DFT results

Calculations on PdYPo (110) (#216) with r²SCAN+rVV10 yield a workfunction of 3.75 eV.

Calculations on Sn4Hg3Ag3O12 (0001) (#189) with r2SCAN meta-GGA yield a workfunction of 6.36 eV.

With r²SCAN+rVV10, we obtain for ReCe2N3 (101) (#71) a workfunction of 2.48 eV.

With DFT (PBE), we obtain for the (110) surface of Ba2PtAu (Fm-3m) a workfunction of 2.26 eV.

With r²SCAN+rVV10, we obtain for half-Heusler BiPdYb (100) a workfunction of 4.15 eV.

With r2SCAN meta-GGA, we obtain for PdYGe2 (013) (#71) a workfunction of 4.49 eV.

Calculations on C54 titanium digermanide (101) with r2SCAN meta-GGA yield a workfunction of 4.31 eV.

Calculations on AgTe (211) (#225) with r2SCAN meta-GGA yield a workfunction of 5.35 eV.

With DFT (PBE), we obtain for PtCsSb (11-20) (#194) a workfunction of 2.67 eV.

Calculations on the (111) surface of BaSn3 (Pm-3m) with DFT (PBE) yield a workfunction of 3.01 eV.

With DFT (PBE), we obtain for NiTh (101) (#62) (spin-unpolarized) a workfunction of 2.96 eV.

Calculations on the (112) surface of CaPdH2 (P4/mmm) with r²SCAN+rVV10 yield a workfunction of 2.96 eV.

Calculations on fluorite-type In2Au (100) with r²SCAN+rVV10 yield a workfunction of 4.42 eV.

With r²SCAN+rVV10, we obtain for simple cubic polonium (210) a workfunction of 4.49 eV.

With DFT (PBE), we obtain for B2 RuSc (111) (#221) a workfunction of 3.84 eV.

Calculations on ditantalum boride (112) (#140) with r2SCAN meta-GGA yield a workfunction of 3.37 eV.